Computed values

* tantalum disulphide, ultrathin sheet, bilayer, 0° twist, S at the hollow site: DFT (r2SCAN) WF 6.10 eV
* cubic perovskite potassium metatantalate: hybrid DFT (HSE06) (remark: doubtful: two programs disagree under PBEsol) average nearest-neighbour interatomic distance 2.159 Å
* Cu2AlGaS4 in I-4, tetragonal, superlattice period 1 + 1: BEEF-vdW volume per atom 19.3 Å³ per atom
* NbVFe in P4/mmm, tetragonal, superlattice period 1 + 1: DFT (r2SCAN) (remark: doubtful) compression modulus 159 GPa